First-principles data

crystal  system  theory  remark  result
decomposition of SiF₃CH₃* to CH₃* + SiF₃* on the Si-terminated (10-11) facet of hexagonal-phase MoSi₂  -  RPBE//rev-vdW-DF2  -  activation energy from the adsorbed reactant 2.39 eV; E_TS relative to the gas-phase reactant 2.48 eV
amorphous Ga-Zn oxide (Ga:Zn = 2:1)  O atom (neighbours Ga at 1.84 Å (which has 4 O), Ga at 1.84 Å (3 O), Zn at 2.24 Å (6 O); 3.64 Å from the defect) at an O vacancy (charge +1; the missing O was bonded to 2 Ga and 1 Zn; nearest metals Zn at 1.9 Å, Ga at 2.1 Å, Ga at 2.3 Å, Ga at 3.5 Å and Zn at 3.8 Å)  r2SCAN  a learned potential made the glass; this form is never the stable one in HSE06  N_s↑ − N_s↓ in the atom's PAW sphere 0.003 electrons; spin-up minus spin-down p occupancy of the atom's PAW sphere 0.058 electrons